DFT results

Q: What does DFT-LDA give for the (110) surface of Nb2WMo [F-43m] (9.0 Å film) (remark: doubtful: it includes the strain energy of another functional's geometry)?
A: The surface energy is 2.94 J m-2.

Task: estimate the DFT-LDA result for the (11-20) surface plane of Co<sub>2</sub>PdNi<sub>4</sub> [R-3m, no. 166] (6.3 Å thick film) (remark: doubtful: it includes the strain energy of another functional's geometry).
Answer: surface energy 2.98 J m-2

Q: What does DFT (r2SCAN) give for the (101) surface plane of V<sub>8</sub>W [I4/mmm, no. 139] (11.3 Å thick film)?
A: The surface energy is 2.84 J m-2.

Task: estimate the BLYP result for the (001) surface of RuPS [P21/c] (10.8 Å film) (remark: doubtful: it includes the strain energy of another functional's geometry).
Answer: surface energy 0.48 J m-2